Q: What does r2SCAN+rVV10 give for the reaction Si3H8(g) → Si2H5* + SiH3* (dissociative adsorption; Si2H5 goes to the Ge atom and SiH3 to the Sn atom) at neighbouring atoms of two dimers in one row (bare Ge and bare Sn) on otherwise H-covered Ge(001)-2×1 (2.56 nm² cell)?
A: The Si–Ge distance for the bond formed in the reaction, in the product is 2.39 Å and the Si–Sn distance for the bond formed in the reaction, in the product is 2.58 Å.

Q: What does rev-vdW-DF2 give for CHCOH* → CHCO* + H* on Rh(100) (remark: not checked against measurements)?
A: The ΔE of reaction with adsorbates at infinite separation is 0.13 eV.

Q: What does PW6B95-D3(BJ)//ωB97X-D3(BJ) give for the homogeneous gas reaction in which SnCl2 and SiH2I2 swap ligands to yield SnClI and SiH2ClI (remark: not checked against measurements)?
A: The ΔH_rxn at 298 K is -27.6 kJ/mol.

Task: estimate the r²SCAN result for a Zn atom (bonded to 4 O and 1 H; to 5 O without the defect; 2.16 Å from the defect) at an O vacancy holding two H (charge +2; as one H on metal and a hydroxyl; the missing O was bonded to 1 In and 3 Zn; nearest metals In at 1.9 Å, Zn at 2.2 Å, Zn at 2.2 Å, Zn at 2.3 Å and In at 3.3 Å) in amorphous In-Zn oxide (In:Zn = 1:3) (remark: such values missed their lab check; a learned potential made the glass).
Answer: ⁶⁷Zn quadrupole coupling C_Q (eQV_zz/h) -17.5 MHz and EFG asymmetry parameter η 0.73

Task: estimate the DD-PBE0 on r2SCAN geometries result for a single extra Co atom in B- and P-containing silicate glass (BPSG) with 3 B and 2 P per 14 Si (charge +1, mean over cells) (remark: not checked against measurements; the glass is a bond-switching model).
Answer: effective migration barrier over 10 Å, measured from the lowest site 1.85 eV

Q: What does r2SCAN with half a core hole give for an O atom (neighbours Zn at 1.97 Å (which has 4 O), In at 2.20 Å (3 O), In at 2.23 Å (6 O), In at 2.41 Å (6 O); 2.62 Å from the defect) at an O vacancy (charge 0; the missing O was bonded to 1 In and 2 Zn; nearest metals In at 1.3 Å, Zn at 1.7 Å, Zn at 2.7 Å, Zn at 2.8 Å and Zn at 3.2 Å) in a-InGaZnO (In:Ga:Zn = 5:1:6) (1 eV broadening, energy scale calibrated to ZnO's measured peak) (remark: not checked against measurements; a learned potential made the glass; includes a lasting rearrangement of the glass)?
A: The peak absorption cross section at the oxygen K edge (1st peak out of 3) is 1.31 Mb, the X-ray absorption cross-section σ at the 2nd of 3 O K-edge peaks is 1.02 Mb and the O K-edge NEXAFS cross section at the 3rd of 3 maxima is 0.41 Mb.

Task: estimate the HISS result for Mg(C)–V(C) in cubic diamond (C) (net spin 3 μB at charge -1 and 2 μB at charge -2) (remark: the spin is unsure; this method missed its lab check).
Answer: transition level ε(-/2-) measured from the VBM 3.52 eV and transition level ε(-/2-) measured down from the CBM 2.50 eV

Task: estimate the TASK result for a Ge_Ga substituent at a Ga dangling-bond site with three N back-bonds near the Si3N4/polar-GaN interfaces (0.6 Å into the GaN from interface 1, the Ga face, (0001), of GaN against Si3N4) (remark: one site in one model; the same calculation in HSE06 missed its lab check).
Answer: thermodynamic charge-state transition energy (+2/+1) from the valence band top of GaN 0.57 eV and thermodynamic charge-state transition energy (+1/0) from the valence band top of GaN 1.03 eV

Q: What does HSE06 give for Ag(Zn)–Na(Zn) in wurtzite ZnO (in its lowest form at each charge) (remark: the pair may not be bound; not checked against measurements)?
A: The (-1/-2) charge transition level above the VBM at -1.5% hydrostatic volume change is 1.882 eV, the (-1/-2) charge transition level above the VBM at +1.5% hydrostatic volume change is 1.849 eV, the (-1/-2) charge transition level above the VBM at -2% biaxial strain in the (001) plane is 1.921 eV, the CTL (-1/-2) from the valence band edge at -1% strain, [100] uniaxial loading, most favourable orientation is 1.857 eV and the CTL (-1/-2) from the valence band edge at +1% strain, [100] uniaxial loading, most favourable orientation is 1.852 eV.

Task: estimate the result of a mean-field microkinetic model on r2SCAN+rVV10//rev-vdW-DF2 (worse than guessing on published processes) for thermal ALD of ScSi on Sc/Si-terminated ScSi(010) (axes c < a < b) from Sc(Me-amd)Cp2, then SiCl4, then H2 (doses: 10 Pa for 2 s then 100 Pa for 10 s then 100 Pa for 10 s, with 5 s purges, Me-amd: N,N'-dimethylacetamidinate) (remark: this model missed its lab check; the model has no silicide that is richer in Si; the precursor already loosens a ligand as it lands; the model has no sink for the precursor's carbon, so any that stays limits growth; some by-products' volatility is assumed; saturation is unsure, as dense layers rebuild the surface; no growth of ScSi, with solid C favoured; that may be false, as this functional puts deposition too far uphill).
Answer: net GPC (Sc, 200 °C) 0.00 atoms/nm²

Q: What does optB88-vdW//rev-vdW-DF2 give for the reaction SiI3OCH(CH2N(CH3)2)(CH3)* ⟶ SiI2OCH(CH2N(CH3)2)(CH3)* + I* on a NiSi(010) slab terminated by Ni and Si (cell axes ordered b < a < c) (remark: not checked against measurements; the surface itself rearranges)?
A: The ΔE of reaction with adsorbates at infinite separation is -1.59 eV.

Task: estimate the HSE06 result for Ge(Si)–P(Si) in beta-Si3N4 [#176] (charge 0, spin 1/2, about C1 symmetry) (remark: this charge is never the stable one).
Answer: sum of Ge atomic spin populations 0.37 electrons, sum of N atomic spin populations 0.46 electrons, sum of P atomic spin populations 0.05 electrons and sum of Si atomic spin populations 0.12 electrons

Q: What does PBEsol at r2SCAN's lattice give for B(Ga)–F(i) in hexagonal GaN (charge 0, C1 but nearly Cs symmetry, local vibrational mode: the 2nd highest of 7)?
A: The ω_harm is 794 cm^-1.

Task: estimate the optB86b-vdW result for PtSSe (Se-Pt-S upward) on ZrS2, AbC AcB stacked heterobilayer (sites lettered from the bottom, anions in capitals, strained to a common lattice) (remark: not checked against measurements).
Answer: potential step ΔV (upper minus lower vacuum) -658.4 mV, rigid-layer shear mode frequency 17.3 cm^-1 and ω_LBM (rigid layers) 35.0 cm^-1

Task: estimate the LC-ωPBE result for a threefold-coordinated Ge atom with three O neighbors and a dangling bond in the vicinity of the nitrided-GeO2/Ge(001) interface (5.1 Å into the amorphous GeO2 from interface 1, total charge 0, reaction: Ge• + HCl → Ge-Cl + H) (remark: one path at one site in one model; not checked against measurements).
Answer: reaction energy from isolated reactants to isolated products 0.67 eV

Task: estimate the RPBE + transition-state theory with a kT/h prefactor result for a Si₂Ge-back-bonded Ge dangling bond near the interface of SiO2 with strain-free Si0.25Ge0.75(001) (0.9 Å into the Si0.25Ge0.75 from interface 1, total charge 0, reaction: Ge• + HF → Ge-F + H) (remark: one path at one site in one model; the released atom ends up bonded, not free; an end point may not be fully relaxed; the products have a lower arrangement; not checked against measurements).
Answer: common logarithm of the zero-point-corrected back-reaction rate in s⁻¹ at 125 °C 3.6 and common logarithm of the zero-point-corrected back-reaction rate in s⁻¹ at 400 °C 7.6

Q: What does DD-PBE0 give for an O vacancy holding one H in amorphous In-Mg oxide (In:Mg = 5:1) (remark: a learned potential made the glass; not checked against measurements)?
A: The SD over sites of the lowest one-hop barrier from H on a metal to a hydroxyl, charge state +1 is 0.12 eV.

Task: estimate the HISS result for H_i near the SiO2/GaN(1-100) interface (2.1 Å into the amorphous SiO2 from interface 1, bonded to 1 O at charge +1, bonded to 1 Ga at charge -1, Fermi level at the VBM of GaN, against H2 molecules) (remark: one site in one model; its depth differs with its charge; not checked against measurements).
Answer: E_f (q = -1) 4.93 eV

Task: estimate the RPBE//rev-vdW-DF2 result for BH2 on the hfac-covered Ir(211) surface (1.6 hfac nm⁻²) (1.82 nm² cell, hfac: hexafluoroacetylacetonate) (remark: the same calculation in rev-vdW-DF2 missed its lab check on clean surfaces; an adsorbed state may be short-lived; the clean surface's cell may differ in width).
Answer: shift in adsorption energy vs. the clean surface (positive if weaker) 0.36 eV

Task: estimate the r2SCAN on HSE06 geometries result for B(N)–O(N) in hexagonal BN (at the measured lattice, charge 0, spin 1/2, about C1 symmetry, nucleus: O with 3 B at 1.44 to 1.53 Å, part of the defect, 2.62 Å from the atom with the most spin).
Answer: eQV_zz/h at the ¹⁷O nucleus 4.45 MHz and Voronoi spin population of the atom 0.012 electrons

Q: What does RPBE ΔSCF on r2SCAN+rVV10 geometries give for a C atom (in C2H5; bonded to 2 H and C, and to 3 Ta of the surface) of reacted GaEt3 (split into C2H5Ga (on Ta), C2H5 (on Ta), C2H4 (on Ta) and H (on Ta)) on clean Ta(110) (coverage 0.81 per nm²) (remark: its lab check passed, but had no case like this; other products may be lower)?
A: The C 1s core-level binding energy relative to EF (calibrated against one experimental peak) is 284.75 eV.

Task: estimate the LDA on r2SCAN+rVV10 geometries result for a free-standing (-111) film of 5 cation layers cut from monoclinic (P21/c) Hf0.5Zr0.5O2 (Hf and Zr in alternate planes, with 5 H2O taken up on each face per 44 Å² cell) (remark: not checked against measurements; some molecules are loosely bound and turn easily; sensitive to the arrangement of H).
Answer: absolute electrostatic potential energy difference between the vacuum regions on either side of the slab 0.19 eV

Q: What does harmonic transition-state theory on r2SCAN+rVV10//rev-vdW-DF2 give for CH2OH(ads) → HCHO(ads) + H(ads) on Al/Cu-terminated η2-CuAl(001) in the b < c < a axis setting (remark: the same calculation in rev-vdW-DF2 missed its lab check on barriers)?
A: The log10 of the forward rate coefficient in s⁻¹ at 200 °C is 6.6, the log10 of the forward rate coefficient in s⁻¹ at 300 °C is 7.7, the log10 of the forward rate coefficient in s⁻¹ at 400 °C is 8.5 and the log10 of the reverse rate coefficient in s⁻¹ per surface site at 300 °C, for unit coverages of the reacting species is 4.1.

Task: estimate the PBEsol result for interstitial H at the 1/2⟨110⟩ edge dislocation in Pd [Fm-3m] (Burgers vector 1/2⟨110⟩, line along ⟨112⟩, glide plane (111), one defect per 9.5 Å of line).
Answer: separation between the most favourable binding site and the centre of the dislocation core 3.8 Å